We ran r²SCAN on ordered Sr0.5Ca0.5ZnSn in P3m1, #156 (remark: doubtful: it relaxed to a cell whose proportions differ from the given one's by over 8%) and found that its lowest optical-branch frequency at the BZ center (negative for an imaginary mode) is 35.84 cm⁻¹. We ran r²SCAN on Ba3SnS4 in Pmm2 (at 8 GPa) and found that its lowest optical-branch frequency at the BZ center (negative for an imaginary mode) is 30.64 cm⁻¹, its mean high-frequency relative permittivity is 6.846 and its directionally averaged long-wavelength refractive index is 2.616. We ran GGA-PBEsol on Ba2CN2Cl2 in C2/m and found that its lowest optical-branch frequency at the BZ center (negative for an imaginary mode) is 67.01 cm⁻¹, its mean high-frequency relative permittivity is 3.261, its Tr(κ_L)/3 at room temperature is 3.139 W/mK, its mean κ_lat of the monoisotopic crystal at room temperature is 3.155 W/mK and its directionally averaged long-wavelength refractive index is 1.806. We ran r²SCAN on Si2CN4 in Aea2, #41 and found that its lowest optical-branch frequency at the BZ center (negative for an imaginary mode) is 98.92 cm⁻¹, its mean high-frequency relative permittivity is 3.342 and its directionally averaged long-wavelength refractive index is 1.828. When AgCuBr6 in R-3 is calculated with HISS (remark: doubtful: a missing or small moment may come from starting with too little spin, or none), the lowest optical-branch frequency at the BZ center (negative for an imaginary mode) is -128.2 cm⁻¹. We ran HSE on Pb4MgS5 in R-3m, #166 (under 0.5 GPa) and found that its lowest optical-branch frequency at the BZ center (negative for an imaginary mode) is 32.71 cm⁻¹. We ran r²SCAN on CaCo2O6 in P-31m, #162 and found that its lowest optical-branch frequency at the BZ center (negative for an imaginary mode) is -302.2 cm⁻¹. We ran GGA-PBEsol on LuNbO4 in P2/c, #13 and found that its lowest optical-branch frequency at the BZ center (negative for an imaginary mode) is 109.3 cm⁻¹, its Tr(κ_L)/3 at room temperature is 5.426 W/mK and its mean κ_lat of the monoisotopic crystal at room temperature is 5.428 W/mK. We ran GGA-PBEsol on Zn2Cd3S3Te2 in R3m and found that its lowest optical-branch frequency at the BZ center (negative for an imaginary mode) is 24.68 cm⁻¹. When Hf2Nb3Pt in R-3m is calculated with HSE, the lowest optical-branch frequency at the BZ center (negative for an imaginary mode) is 92.95 cm⁻¹. When ordered In0.75Al0.25Bi in Pm, #6 is calculated with MACE-MPA-0 (machine-learned potential), the lowest optical-branch frequency at the BZ center (negative for an imaginary mode) is 27.65 cm⁻¹. When ordered In0.25Al0.25Ga0.5Te0.25Se0.75 in Cm, #8 is calculated with PET-MAD-S 1.6+D3(BJ) (machine-learned potential), the lowest optical-branch frequency at the BZ center (negative for an imaginary mode) is 48.84 cm⁻¹. We ran MACE-MPA-0 (machine-learned potential) on LiAgPb2Br6 in R3 and found that its lowest optical-branch frequency at the BZ center (negative for an imaginary mode) is 32.33 cm⁻¹. We ran r²SCAN on LiNbO3-type ZnTiO3 in R3c (+3% biaxial strain in the (0001) plane) and found that its lowest optical-branch frequency at the BZ center (negative for an imaginary mode) is 114.8 cm⁻¹, its mean high-frequency relative permittivity is 5.574, its directionally averaged long-wavelength refractive index is 2.361 and its optical birefringence (extraordinary minus ordinary) is -0.218. We ran EAM (force field) on beta-NiAl (applied [110]–[001] shear of +4.5%) and found that its lowest optical-branch frequency at the BZ center (negative for an imaginary mode) is 297.9 cm⁻¹. When NbIr7 in Fm-3m, #225 is calculated with MACE-MPA-0 (machine-learned potential), the lowest optical-branch frequency at the BZ center (negative for an imaginary mode) is 85.65 cm⁻¹. When AuCu4Sn in F-43m, #216 is calculated with r²SCAN, the lowest optical-branch frequency at the BZ center (negative for an imaginary mode) is 54.12 cm⁻¹. We ran HSE on LaZnGa2 in P4/mmm, #123 and found that its lowest optical-branch frequency at the BZ center (negative for an imaginary mode) is 22.09 cm⁻¹. We ran HSE on Hg2GeTe4 in I-4, #82 (applied [001]–[100] shear of +3.38%) and found that its lowest optical-branch frequency at the BZ center (negative for an imaginary mode) is 34.67 cm⁻¹. We ran LDA on TaP in I41md, #109 (-0.8% equibiaxial strain in (001)) and found that its lowest optical-branch frequency at the BZ center (negative for an imaginary mode) is 146.5 cm⁻¹. We ran GGA-PBEsol on Cu3Co in Pmmm, #47 and found that its lowest optical-branch frequency at the BZ center (negative for an imaginary mode) is 122.7 cm⁻¹. We ran r2SCAN+D3(BJ)-ATM on ordered MgS0.8Te0.2 in I-4m2, #119 and found that its lowest optical-branch frequency at the BZ center (negative for an imaginary mode) is 53.29 cm⁻¹, its mean high-frequency relative permittivity is 4.089, its directionally averaged long-wavelength refractive index is 2.022 and its optical birefringence (extraordinary minus ordinary) is -0.004. When Ba2In2O5 in P4/mmm, #123 is calculated with AM05, the lowest optical-branch frequency at the BZ center (negative for an imaginary mode) is 25.01 cm⁻¹. We ran HSE on YGa in Cmcm, #63 and found that its lowest optical-branch frequency at the BZ center (negative for an imaginary mode) is 98.22 cm⁻¹.